Simulation summary

We ran r²SCAN on the (10-1) surface of Rb2HfO3 (space group P21/m) and found that its surface energy σ is 0.24 J/m².
When the (11-20) surface of Mg2HgSe3 (space group P3m1) is calculated with r²SCAN, the surface energy σ is 0.41 J/m².
When the (001) surface of K2Mn3Fe2O10 (space group C2/m) is calculated with r2SCAN+U, the surface energy σ is 0.44 J/m².
When a ScTi2N3(01-12) slab (space group P-3m1) is calculated with r²SCAN, the surface energy σ is 1.46 J/m².
When a SmNiC2(111) slab (space group Amm2) (without spin polarization) is calculated with r²SCAN, the surface energy σ is 1.42 J/m².
We ran r²SCAN on a Sr3Al2O6(0001) slab (space group R3c) (remark: perhaps lowered by a distortion) and found that its surface energy σ is 1.21 J/m².
When a Ni2Al2Ge2O9(11-22) slab (space group P-3c1) is calculated with r2SCAN+U, the surface energy σ is 1.70 J/m².
When a TaCuSi(114) slab (space group I4/mmm) is calculated with r²SCAN, the surface energy σ is 1.83 J/m².
When a KGaSb4(001) slab (space group Pnma) is calculated with r2SCAN+rVV10 (remark: may be polar), the surface energy σ is 0.55 J/m².
We ran r²SCAN on a Fe3Ni(10-11) slab (space group R-3m) and found that its surface energy σ is 2.57 J/m².
When a Ba6CoSc2Ta3O18(10-17) slab (space group R-3m) (without spin polarization) is calculated with r2SCAN+rVV10, the surface energy σ is 1.43 J/m².
When a Zr3B2N2(20-21) slab (space group P-6m2) is calculated with r²SCAN, the surface energy σ is 2.52 J/m².
When the (02-21) surface of BPH6 (space group R3) is calculated with r2SCAN+rVV10, the surface energy σ is 0.25 J/m².
When a Rh2Ge(211) slab (space group Fm-3m) is calculated with r²SCAN, the surface energy σ is 1.84 J/m².
We ran r²SCAN on a Ta4CN3(21-30) slab (space group P-6m2) and found that its surface energy σ is 2.97 J/m².
We ran r²SCAN on a Fe5AlB2(102) slab (space group I4/mcm) and found that its surface energy σ is 2.26 J/m².
When a CsGaSBr2(31-1) slab (space group C2/m) is calculated with r²SCAN, the surface energy σ is 0.08 J/m².
We ran r2SCAN+rVV10 on the (0001) surface of K3BaCoHf4O12 (space group P3m1) (remark: may be polar) and found that its surface energy σ is 1.02 J/m².
When an ordered Ge0.75Si0.25S2(111) slab (space group P-4) is calculated with r2SCAN+rVV10, the surface energy σ is 0.63 J/m².
We ran r²SCAN on a Zr8O15(100) slab (space group P1) and found that its surface energy σ is 1.17 J/m².
When a NiTi(BO3)2(11-26) slab (space group R-3) is calculated with r2SCAN+U, the surface energy σ is 1.12 J/m².
When an Y5Ge6(111) slab (space group Cmmm) is calculated with r²SCAN, the surface energy σ is 0.89 J/m².
When an ordered SbTe0.5S2.5(110) slab (space group Cmcm) is calculated with r2SCAN+rVV10 (remark: perhaps lowered by a distortion), the surface energy σ is 0.14 J/m².
We ran r²SCAN on a TiNb2C3(01-14) slab (space group P-3m1) and found that its surface energy σ is 1.59 J/m².